Computed values

Al/o-ZrO2/Al stack in short circuit ((001)-oriented Pca2_1 film, (110)-oriented metal), 8 cation planes thick, fcc Al strained to fit the film, abrupt single-domain model, polarization counted from cubic fluorite, polarized from bottom to top, with one O moved from the film's outermost layer into the electrode at the bottom interface, one per 80 Å², neutral cell by PBEsol with a finer k-mesh on r2SCAN+rVV10 geometries (remark: the same calculation in r2SCAN+rVV10 missed its lab check; the electrode is strained by up to 6.5%; an electrode reconstructed) -> energy cost of moving the O atom from the film into the electrode 0.86 eV